DFT results

Nb2Se3SBr4 (Cm) by PBE (remark: doubtful: it includes the strain energy of another functional's geometry) => E_mix (ref. NbSe2Br2 and NbS2Br2, both C2/m) 6.87 meV atom⁻¹